First-principles data

Y2TeS (R3m, no. 160); r²SCAN; formation energy: -1.96 eV atom⁻¹
Sr-Ir-Ga compound Sr3Ir2Ga4 (C2/m, no. 12), (010) face, slab thickness = 8.9 Å; vdW-DF (remark: doubtful: it includes the strain energy of another functional's geometry); surface energy: 0.87 J/m2
Ba2Ti2O5 (barium titanium oxide) (P4/mmm, no. 123), neutral barium-on-titanium antisite, 36-atom host supercell; HSE03; density of electronic states g(E) within roughly 0.4 eV on either side of the Fermi level: 0.262 states/eV per atom
Sc5N4 (scandium nitride) (R-3m, no. 166); LAK; density of electronic states g(E) within roughly 0.4 eV on either side of the Fermi level: 0.350 states/eV per atom
Ta-Pd compound Ta8Pd, slab cut parallel to the (100) plane, approximately 10 Å thick, with Ti on the outermost Ta sites; r²SCAN (remark: doubtful); maximum site-projected spin moment: 0.707 Bohr magnetons
LaPd4Sn2 (I4/mcm), (101) surface, 11.7 Å film; r²SCAN; work function: 4.05 eV
Sc-Zr-Ru-Ga compound ScZrRuGa (P4mm, no. 99); r²SCAN+SOC; atomic volume: 17.8 Å³/atom
HfTe (hafnium telluride) (P-6m2, no. 187), (11-20) face, slab thickness = 7.4 Å; r²SCAN; mean nearest-neighbour (NN) spacing: 2.837 Å; slab thickness between the outermost nuclei: 6.366 Å; smallest interatomic separation: 2.799 Å
Zr2TiS6 (zirconium titanium sulfide), neutral sulfur-site vacancy (next to 2 Ti and 1 Zr) in a sheet, 27-atom host supercell; r²SCAN; thickness d from the bottommost to the topmost atom: 3.079 Å; average outward relaxation of the first-neighbor shell around the defect: 0.380 Å; largest displacement of a host atom: 0.399 Å
Co-Ni-Cu compound Co2NiCu3 (P3m1, no. 156), (11-20) face, slab thickness = 4.9 Å; vdW-DF-cx (remark: doubtful); spin polarisation near the Fermi level: -70.04 %
Zr-Ga compound Zr2Ga (P6_3/mmc, no. 194), (10-10) face, slab thickness = 8.3 Å; r²SCAN; mean nearest-neighbour (NN) spacing: 2.797 Å; slab thickness between the outermost nuclei: 6.935 Å; smallest interatomic separation: 2.711 Å
MgAu5Cu4 (P4/mmm), (110) surface, 9.0 Å film; r²SCAN+SOC; work function: 4.78 eV
Rb2Co2NiS4 (rubidium cobalt nickel sulfide) (Fmmm, no. 69), nickel-site gold, 1/4 substitution; PET-OMat-S (machine-learned potential); substitutional energy: 1.20 eV
NbWMo2C2 (niobium tungsten molybdenum carbide) (P2_1, no. 4), neutral hydrogen at an interstitial site, 24-atom host supercell; SOGGA; density of electronic states g(E) within roughly 0.4 eV on either side of the Fermi level: 0.483 states/eV per atom
ZnPd7Sb2As2 (C2/m, no. 12), zinc-site gallium, 1/4 substitution; HSE12s; density of electronic states g(E) within roughly 0.4 eV on either side of the Fermi level: 0.320 states/eV per atom
FeCo3Si2 (iron cobalt silicide) (C2/m, no. 12); CHGNet 0.3.0 (machine-learned potential); ΔE_mix vs. P-3m1 Fe2Si and P-3m1 Co2Si: -36.13 meV/atom
InPO4 (I4_1/amd, no. 141), neutral oxygen-site vacancy, 36-atom host supercell; DD-r²SCANH; calculated widest band gap in the vicinity of the Fermi level: 5.164 eV; calculated energy separation between the highest filled and lowest empty states: 5.164 eV [measured: undoped InPO4 (orthorhombic, Cmcm): band gap 4.5 eV]
MgHfO3 (magnesium hafnium oxide) (R-3, no. 148), (10-11) face, slab thickness = 8.7 Å; WC; ionisation energy: 6.18 eV
4H-AgI, two-dimensional (2D) nanosheet, number of layers: 3; HSE06+D3; electron affinity χ: 3.57 eV
La-Rh-Pt-Zn compound La2RhPtZn4 (Amm2, no. 38), neutral platinum-site vacancy, 32-atom host supercell; r²SCAN; average outward relaxation of the first-neighbor shell around the defect: -0.057 Å; largest displacement of a host atom: 0.196 Å
Y-Sc-Pt compound YScPt2 (P2_1/m, no. 11), platinum-site silver (10-fold site), 1/16 substitution; r²SCAN+rVV10; density of electronic states g(E) within roughly 0.4 eV on either side of the Fermi level: 0.504 states/eV per atom
Mg7In (C2/m); r²SCAN+SOC; density of electronic states g(E) within roughly 0.4 eV on either side of the Fermi level: 0.384 states/eV per atom
Ga3Al2P4Sb (Imm2); PBEsol; shear sound speed (polycrystalline): 3.365 km/s; θD^el: 398.8 K
Cu2HfSe3 (P21/m), sheet, 1 layer; HSE06+D3(BJ); electron band mass: 0.32 m0
Cs2Se (cesium selenide) (Fdd2, no. 43), (010) face, slab thickness = 19.2 Å; HISS; electron affinity χ: 0.65 eV
NaAg3TiTe4 (sodium silver titanium telluride) (P-43m, no. 215), silver-site mercury, 1/12 substitution; HSE06; substitutional energy: 0.69 eV
Pb3S2Br2 (C2/m, no. 12); PBEsol; directionally averaged hole effective mass (harmonic mean): 0.389 m0
RbTl2InBr4 (rubidium thallium indium bromide) (P2/m, no. 10); RS-DDH; calculated widest band gap in the vicinity of the Fermi level: 3.007 eV; calculated energy separation between the highest filled and lowest empty states: 3.007 eV
Sr3Al2Hf3O12 (strontium aluminum hafnium oxide) (R3, no. 146), neutral hafnium-on-aluminum antisite (site 2 of 2), 40-atom host supercell; r²SCAN+D3(BJ)-ATM; total spin magnetic moment of the cell: 0.908 Bohr magnetons; maximum site-projected spin moment: 0.103 Bohr magnetons
InAl2P2Sb (I-4m2), (100) surface, 8.2 Å film; HSE06; ionisation energy: 5.33 eV
AuCu (Pm-3m), (110) surface, 6.5 Å film; WC (remark: doubtful); density of electronic states g(E) within roughly 0.2 eV on either side of the Fermi level: 0.312 states/eV per atom
GaAlS3 (gallium aluminum sulfide) (Cmc2_1, no. 36), two-dimensional (2D) nanosheet, 1-layer-thick film; r²SCAN+D3(BJ); ionisation energy: 7.07 eV